First-principles data

compound & space group & functional & E$_{f}$ [eV per atom] & experiment \\
\hline
Ca2 O8 Te1 W1 & #13 & r²SCAN & -2.40 & - \\
As23 Br23 S24 Se2 & #1 & HSE06+D3 & -0.26 & - \\
ordered BeTe$_{0.25}$Se$_{0.75}$ & #160 & r²SCAN+rVV10 & -0.79 & - \\
Ca6 K1 O17 V4 & #12 & r²SCAN+U & -2.85 & - \\
rutile TiO$_{2}$ & - & r²SCAN+rVV10 & -3.37 & formation enthalpy = -944.75 kJ/mol (rutile, 298.15 K, oxygen combustion calorimetry) \\
B-V$_{2}$O$_{5}$ & #15 & r²SCAN+rVV10 & -2.48 & V2O5 (Pmmn): formation enthalpy = -373 kcal/mol (298 K) \\
Cl6 Mg1 Zn2 & #24 & r²SCAN+rVV10 & -1.65 & - \\
Br12 Sc2 Sn3 & #161 & r²SCAN+rVV10 & -1.33 & - \\
ZrOsP & P-62m & r²SCAN & -1.01 & - \\
RhIr3Ge4 & Pm & r²SCAN & -0.40 & - \\
Fe1 Ir3 & #221 & r²SCAN & -0.08 & - \\
ilmenite-type MgGeO3 & R-3 & r²SCAN & -2.34 & MgGeO3 (phase not stated): formation enthalpy = -1208.3 kJ/mol (298 K) \\
Ni2 Se1 & #129 & revTPSS & -0.01 & - \\
O5 Sc2 Si1 & #58 & r²SCAN & -3.52 & - \\
As1 Cd3 I3 & #36 & r²SCAN+rVV10 & -0.49 & - \\
K2 Ni3 O7 & #2 & GGA-PBEsol & -1.05 & - \\
Au1 La1 N2 & #10 & r²SCAN & -0.44 & - \\
TlLu7Ge4O20 & P1 & r²SCAN & -2.88 & - \\
ordered CuIn$_{0.5}$Ga$_{0.5}$O$_{2}$ & #164 & HSE & -1.27 & - \\
Al2 Co1 & #227 & r²SCAN & -0.39 & - \\
Th4Co17Ir3 & P-62m & r²SCAN & -0.21 & - \\
Bi2O3 & P-421c & r²SCAN+rVV10 & -1.33 & Bi2O3 (P21/c): formation enthalpy = -573.9 kJ/mol \\
In1 Mg1 Pd2 & #139 & r²SCAN & -0.70 & - \\
Ca1 S10 Sc8 Si1 & #1 & r²SCAN & -2.06 & - \\
Cl6 Ge2 H4 P1 Tl1 & #4 & r²SCAN+rVV10 & -0.74 & - \\
C8 Sc4 Zr5 & #2 & r²SCAN & -0.80 & - \\
Ti3Ge2N2 & P63/mmc & r²SCAN & -1.22 & - \\
Al1 As1 Ge1 O6 & #149 & r²SCAN+rVV10 & -2.06 & - \\
calcium ferrite-type CaAl$_{2}$O$_{4}$ & - & r²SCAN+rVV10 & -3.38 & CaAl2O4 (P21/c): formation enthalpy = -3.4455 eV/atom (298 K) \\
Bi7SbSi6O24 & R3 & HSE & -2.04 & - \\
KC$_{3}$H$_{3}$O$_{4}$N$_{2}$·H$_{2}$O & #58 & r²SCAN & -0.97 & - \\
Ba1 O5 Si2 & #64 & r²SCAN & -3.02 & Ba1 O5 Si2 (Pnma): formation enthalpy = -585.5 kcal/mol, or -3.174 eV/atom (298 K) \\